Simulation summary

At the HSE06, with r²SCAN's spin-orbit correction level, AgAl₃Sb₂Te₂ (space group P4̄m2, No. 115) (light: sun, lifetime: 1, gap: HSE06, bands: semilocal) shows a calculated band gap E_g in the photovoltaic cell of 1.41 eV.